Calculated properties

GGA-PBEsol run on Au2Cu3InSn6 [R-3], neutral In-on-Au antisite, 24-atom cell, from the pure elements finished: defect formation energy = 0.73 eV
rev-vdW-DF2 run on 1T-chromium ditelluride, neutral vacancy on the tellurium sublattice, 27-atom supercell, Cr-rich conditions finished: defect formation energy = 1.73 eV
TM run on NaHgSe [C2/m], neutral Hg vacancy, 24-atom cell, from the pure elements (remark: doubtful: it includes the strain energy of another functional's geometry) finished: defect formation energy = 0.89 eV
GGA-PBEsol run on Sc₃CoZn₂ [#123], neutral vacancy on the scandium sublattice (next to 4 Co, 6 Sc and 4 Zn), pure-element reservoirs, 24-atom supercell finished: defect formation energy = 2.37 eV